Simulation summary

- NaAgCuF6 in P42nm: r2SCAN+U Bader partial charge averaged over Na sites 0.91 e, Bader partial charge averaged over Ag sites 1.35 e, Bader partial charge averaged over Cu sites 1.74 e, Bader partial charge averaged over F sites -0.67 e